{"formula": "dried amorphous SiO2, with strained, exposed Si and 1.4 free OH per nm²", "case": "surface O atom (bonded to 3 Si; 3.6 Å below the adsorbate-free surface's top heavy atom) beside intact adsorbed BF3, coverage 0.69 per nm²", "xc": "r2SCAN ΔSCF on r2SCAN+rVV10 geometries", "remark": "its lab check passed, but had no case like this; one small patch, and a learned potential made the glass; the surface is metastable, as it has a lower form; at best metastable, as a reacted form is lower", "O 1s core ionization energy (relative to the vacuum level of the surface with no adsorbate, calibrated using one experimental peak) [eV]": 539.36, "O 1s chemical shift referenced to the substrate's own O 1s line [eV]": 1.20, "initial-state O 1s chemical shift referenced to the substrate signal [eV]": 1.71, "O 1s core-level shift from the substrate line (final-state part only) [eV]": -0.51}